Calculated properties

crystal & space group & system & method & remark & substitution energy [eV] \\
\hline
rock-salt SnTe & - & Br incorporated on the Te sublattice, site fraction 1/16 & GGA-PBE & doubtful: it includes the strain energy of another functional's geometry & 0.04 \\
chalcopyrite CuBS₂ & - & Ge incorporated on the B sublattice, site fraction 1/8 & SevenNet-l3i5 (machine-learned potential) & - & 0.50 \\
1T-TiSe₂ & - & As incorporated on the Se sublattice, site fraction 1/18 & LDA & doubtful: it includes the strain energy of another functional's geometry & 1.42 \\
cubic ordered InAs₀.₇₅P₀.₂₅ & P4̄3m, #215 & Si incorporated on the P sublattice, site fraction 1/4 & PET-OMat-S+D3(BJ) (machine-learned potential) & - & 1.31 \\